Calculated properties

r²SCAN predicts that an O atom (bonded to 3 Ga; 2.71 Å from the defect) at an O vacancy holding one H (charge +1; as H on metal; the missing O was bonded to 2 In and 2 Ga; nearest metals Ga at 1.9 Å, In at 2.1 Å, In at 2.3 Å, Ga at 2.5 Å and Ga at 3.7 Å) in amorphous In-Ga oxide (In:Ga = 1:2) (remark: such values missed their lab check; a learned potential made the glass; the structure isn't a minimum in HSE06) has a ¹⁷O C_Q of 4.96 MHz and an asymmetry ηQ of the quadrupole coupling tensor of 0.38. LAK on r²SCAN geometries predicts that an O atom (bonded to 1 Ga and 3 Zn; 2.76 Å from the defect) at interstitial H (charge -1; as a hydroxyl; nearest metals Zn at 2.3 Å, Zn at 2.3 Å, Zn at 2.4 Å, Zn at 2.6 Å and Zn at 2.9 Å) in a-Ga-Zn-O (cation ratio Ga:Zn = 1:5) (remark: such values missed their lab check; a learned potential made the glass; it may ionize in a larger cell; metals trap two of the electrons, and in HSE06 such forms are almost never as stable as charge +1; includes a lasting rearrangement of the glass) has a ¹⁷O C_Q of -3.22 MHz. r²SCAN gives an O atom (bonded to 3 Ga; 1.94 Å from the defect) at interstitial H (charge -1; as a hydroxyl; nearest metals Ga at 2.5 Å, Ga at 2.5 Å, Ga at 2.8 Å, Ga at 2.9 Å and Ga at 3.1 Å) in a-Ga2O3 (remark: such values missed their lab check; a learned potential made the glass; metals trap two of the electrons) a ¹⁷O C_Q of 4.84 MHz and an asymmetry ηQ of the quadrupole coupling tensor of 0.53. r²SCAN with semicore states predicts that an O atom (bonded to 3 Ga at 1.85 to 1.95 Å) in a-Ga-Zn-O (cation ratio Ga:Zn = 1:1) (non-defective cell, melt-quench realization 7) (remark: such values missed their lab check; a learned potential made the glass) has a ¹⁷O C_Q of 4.36 MHz. LAK on r²SCAN geometries gives an O atom (bonded to 2 In and 1 Ga; 3.57 Å from the defect) at interstitial H (charge -1; as H on metal; nearest metals Ga at 1.6 Å, Ga at 2.9 Å, In at 3.0 Å, Zn at 3.5 Å and Ga at 3.5 Å) in amorphous In-Ga-Zn oxide (In:Ga:Zn = 3:2:1) (remark: such values missed their lab check; a learned potential made the glass; usually not the lowest form at this charge) a ¹⁷O C_Q of 4.03 MHz. HSE06 on r²SCAN geometries predicts that an O atom (bonded to 3 Ga; 4.00 Å from the defect) at interstitial H (charge -1; as a hydroxyl; nearest metals Zn at 2.3 Å, Ga at 2.3 Å, Ga at 2.4 Å, Ga at 2.7 Å and Ga at 3.0 Å) in a-Ga-Zn-O (cation ratio Ga:Zn = 5:1) (remark: such values missed their lab check; a learned potential made the glass; metals trap two of the electrons; includes a lasting rearrangement of the glass) has a ¹⁷O C_Q of 5.82 MHz. HSE06 on r²SCAN geometries predicts that an O atom (bonded to 3 Zn; 3.19 Å from the defect) at an O vacancy holding one H (charge -1; as H on metal; the missing O was bonded to 1 Ga and 3 Zn; nearest metals Zn at 1.9 Å, Zn at 2.0 Å, Ga at 2.1 Å, Zn at 2.7 Å and Ga at 2.8 Å) in amorphous phase of In-Ga-Zn-O with 1:3:6 cation stoichiometry (remark: such values missed their lab check; a learned potential made the glass; metals trap two of the electrons, and in HSE06 such forms are almost never as stable as charge +1) has a ¹⁷O C_Q of 3.61 MHz. LAK on r²SCAN geometries gives an O atom (neighbours Ga at 1.78 Å (which has 5 O), Ga at 1.78 Å (4 O); 3.88 Å from the defect) at an O vacancy (charge 0; the missing O was bonded to 2 In and 2 Ga; nearest metals Ga at 1.0 Å, Ga at 2.2 Å, In at 2.2 Å, In at 2.8 Å and Ga at 3.2 Å) in amorphous In-Ga oxide (In:Ga = 1:5) (remark: such values missed their lab check; a learned potential made the glass) a ¹⁷O C_Q of -5.20 MHz and an asymmetry ηQ of the quadrupole coupling tensor of 0.72. r²SCAN with semicore states gives an O atom (bonded to 1 In and 3 Zn at 1.98 to 2.28 Å) in a-In-Zn-O (cation ratio In:Zn = 1:5) (non-defective cell, melt-quench realization 6) (remark: such values missed their lab check; a learned potential made the glass; the sign means little, as η is near 1) a ¹⁷O C_Q of 2.74 MHz. LAK on r²SCAN geometries predicts that an O atom (bonded to 3 In; to 4 In without the defect; 2.56 Å from the defect) at an O vacancy holding two H (charge 0; as two H on metals; the missing O was bonded to 1 In and 2 Ga; nearest metals In at 1.9 Å, Ga at 2.0 Å, Ga at 2.5 Å, Ga at 3.2 Å and Ga at 3.6 Å) in amorphous In-Ga-Zn oxide (In:Ga:Zn = 2:3:1) (remark: such values missed their lab check; a learned potential made the glass; includes a lasting rearrangement of the glass) has a ¹⁷O C_Q of 2.42 MHz. LAK on r²SCAN geometries predicts that an O atom (bonded to 1 Ga and 3 Zn; 3.32 Å from the defect) at interstitial H (charge -1; as a hydroxyl; nearest metals Zn at 2.4 Å, Zn at 2.5 Å, Ga at 2.6 Å, Zn at 2.7 Å and Ga at 3.2 Å) in a-Ga-Zn-O (cation ratio Ga:Zn = 1:2) (remark: such values missed their lab check; a learned potential made the glass; the structure isn't a minimum in HSE06; metals trap two of the electrons, and in HSE06 such forms are almost never as stable as charge +1; includes a lasting rearrangement of the glass) has a ¹⁷O C_Q of -2.60 MHz. LAK on r²SCAN geometries predicts that an O atom (bonded to 2 In and 2 Zn at 2.08 to 2.36 Å) in a-In-Zn-O (cation ratio In:Zn = 5:1) (non-defective cell, melt-quench realization 3) (remark: such values missed their lab check; a learned potential made the glass) has a ¹⁷O C_Q of -2.64 MHz. HSE06 on r²SCAN geometries gives an O atom (bonded to 3 In and 1 Ga; 2.97 Å from the defect) at an O vacancy holding one H (charge +1; as H on metal; the missing O was bonded to 2 In and 1 Ga; nearest metals Ga at 1.9 Å, In at 2.1 Å, In at 2.2 Å, In at 3.4 Å and In at 3.6 Å) in amorphous In-Ga oxide (In:Ga = 2:1) (remark: such values missed their lab check; a learned potential made the glass) a ¹⁷O C_Q of -3.25 MHz. LAK on r²SCAN geometries predicts that an O atom (bonded to 4 In; 2.59 Å from the defect) at interstitial H (charge -1; as H on metal; nearest metals In at 1.8 Å, In at 1.8 Å, In at 3.2 Å, In at 3.5 Å and In at 3.6 Å) in a-In-Zn-O (cation ratio In:Zn = 2:1) (remark: such values missed their lab check; a learned potential made the glass; usually not the lowest form at this charge; includes a lasting rearrangement of the glass) has a ¹⁷O C_Q of -1.33 MHz. LAK on r²SCAN geometries predicts that an O atom (bonded to 3 In and 1 Zn at 2.03 to 2.22 Å) in amorphous phase of In-Ga-Zn-O with 5:1:3 cation stoichiometry (non-defective cell, melt-quench realization 6) (remark: such values missed their lab check; a learned potential made the glass) has a ¹⁷O C_Q of -1.18 MHz. LAK on r²SCAN geometries gives an O atom (bonded to 2 Ga and 1 Zn at 1.82 to 1.97 Å) (the lower in coupling of 2 such) in a-Ga-Zn-O (cation ratio Ga:Zn = 2:1) (non-defective cell, melt-quench realization 8) (remark: such values missed their lab check; a learned potential made the glass) a ¹⁷O C_Q of 4.77 MHz.